When a nanosheet of rhombohedral Bi2Se2Te (R3m) (3 layers) is calculated with HISS (remark: doubtful), the electron affinity is 4.4 eV.
When monoclinic ordered CaGa1.5Al0.5 (Cm) is calculated with r2SCAN+D3(BJ), the density of states within about 0.2 eV of the Fermi level is 0.289 states/eV per atom.
We ran PBEsol on orthorhombic Pt-Co-Au-Zn compound Pt8CoAuZn6 (Cmmm) (remark: doubtful: it relaxed to a cell whose proportions differ from the given one's by over 8%) and found that its volume is 14 Å³/atom.
When monoclinic Sc2SbAsO6 (Pm) is calculated with MACE-MPA-0+D3(BJ) (machine-learned potential), the volume is 15 Å³/atom.
We ran r2SCAN+D3(BJ)-ATM on a (001)-oriented orthorhombic Y-Pt compound Y2Pt surface (Pnma) (4.4 Å film) and found that its work function is 2.6 eV.
When Mo replacing W (6-fold site) in a sheet of WSTe (1 in 12) is calculated with HISS, the ionization energy is 5.5 eV.
We ran r2SCAN on Pb replacing Si in monoclinic barium gold silicide (BaAu3Si) (P2_1/m) (1 in 6) and found that its density of states within about 0.4 eV of the Fermi level is 0.347 states/eV per atom.
We ran vdW-DF-cx on Ir substituting for Co in MoRu10Co (R-3) (1 in 4) (remark: doubtful: it includes the strain energy of another functional's geometry) and found that its substitution energy is -0.5 eV.